Simulation summary

HSE run on HfNF in R-3m finished: computed VBM–CBM gap = 3.64 eV
HSE run on BiBr2F in Immm, No. 71 finished: computed VBM–CBM gap = 3.48 eV
HSE run on TbRbS2 in R-3m, No. 166 (remark: 4f levels left out) finished: computed VBM–CBM gap = 3.18 eV
HSE run on Y24La7CaO48 in R-3, No. 148 finished: computed VBM–CBM gap = 0.00 eV
r2SCAN+U run on alpha-FeSO4 in Cmcm, No. 63 finished: computed VBM–CBM gap = 3.27 eV
r²SCAN run on MgPd3Ga2 in P-3m1 finished: computed VBM–CBM gap = 0.00 eV
r²SCAN run on V3Ca5O13 in P63/m, No. 176 finished: computed VBM–CBM gap = 1.92 eV
G0W0 with spin-orbit coupling run on ordered ZnTe0.125Se0.875 in F-43m, No. 216 finished: computed VBM–CBM gap = 2.24 eV